When ordered Hg0.2Cd0.4Zn0.4S (space group R3m, No. 160) (+2% (0001) biaxial strain) is calculated with DFT-PBE, the V/N is 24 Å3/atom.